DFT results

When a substitutional chlorine pair on neighboring S sites in opposite sublayers of substrate-free monolayer MoS2 (2H phase) is calculated with HSE06 (remark: such values missed their lab check), the transition level ε(0/-1) measured from the VBM is 2.45 eV, the transition level ε(0/-1) measured down from the CBM is -0.23 eV and the CTL (0/-1) w.r.t. vacuum is -3.93 eV.
We ran DD-r2SCAN on the Rh_Si defect in zinc-blende Si0.5Ge0.5 (ordered alloy, lowest-energy configuration for each charge state) (remark: the same atoms are lower as another defect; the spin is unsure; not checked against measurements) and found that its transition level ε(0/-1) measured from the VBM is 0.81 eV, its pressure coefficient of the (0/-1) charge transition level with respect to the valence band edge is -6 meV/GPa and its rate of change with pressure of E_C − E_T for the (0/-1) level is -11 meV/GPa.
We ran HISS on the Be_C defect in 4H-SiC (P6_3mc) (quasi-cubic C site, spin moment 3 μB in charge state +1 and 2 μB in charge state 0) (remark: one charge is never the lowest (negative U); the same atoms are lower as another defect; the spin is unsure; this method missed its lab check) and found that its transition level ε(+1/0) measured from the VBM is 1.42 eV and its transition level ε(+1/0) measured down from the CBM is 2.26 eV.
When the As_Al defect in Al7BN8 (Cm) (alloy with ordered site occupancy, 4b crystallographic site with 4 adjacent nitrogen atoms, 1.90 Å away on average) is calculated with r2SCAN with HSE06 band edges (remark: the host's gap may be too narrow), the transition level ε(+2/0) measured from the VBM is 3.17 eV, the transition level ε(+2/0) measured down from the CBM is 1.92 eV, the transition level ε(0/-2) measured from the VBM is 4.30 eV and the transition level ε(0/-2) measured down from the CBM is 0.78 eV.
When the Se_Si defect in Si is calculated with HSE06, the transition level ε(+2/+1) measured from the VBM is 0.49 eV, the transition level ε(+2/+1) measured down from the CBM is 0.65 eV, the transition level ε(+1/0) measured from the VBM is 0.86 eV and the transition level ε(+1/0) measured down from the CBM is 0.29 eV. Experiment gives Si (Fd-3m) a defect level below the conduction band of 0.307 eV (for Se, double donor, neutral centre (0/+), isolated substitutional site, optical absorption), a defect level below the conduction band of 593.2 meV (for Se, double donor, second donor level (+/++), optical, optical absorption), a defect level below the conduction band of 300 meV (for Se, donor, thermal ionisation energy) and a defect level below the conduction band of 306.7 meV (for Se, donor, optical ionisation energy).
We ran DD-RSH-CAM on the Si_O defect in trigonal YOF (remark: an unsure finite-size correction; the host's gap may be too wide) and found that its transition level ε(+6/+5) measured from the VBM is 5.25 eV and its transition level ε(+6/+5) measured down from the CBM is 3.28 eV.
When the V_As defect in GaAs (lowest-energy structure taken separately for each charge) is calculated with r2SCAN (remark: one charge would lose its carrier to a band), the transition level ε(+3/+1) measured from the VBM is -0.17 eV, the pressure coefficient of the (+3/+1) charge transition level with respect to the valence band edge is -102 meV/GPa and the rate of change with pressure of E_C − E_T for the (+3/+1) level is 213 meV/GPa.
When W-site Mn in free-standing 2H-WSe2 single layer is calculated with dielectric-dependent range-separated hybrid r2SCAN (remark: such values missed their lab check), the transition level ε(+1/0) measured from the VBM is 0.83 eV, the transition level ε(+1/0) measured down from the CBM is 1.75 eV, the CTL (+1/0) w.r.t. vacuum is -4.94 eV, the transition level ε(0/-1) measured from the VBM is 1.64 eV, the transition level ε(0/-1) measured down from the CBM is 0.94 eV and the CTL (0/-1) w.r.t. vacuum is -4.12 eV.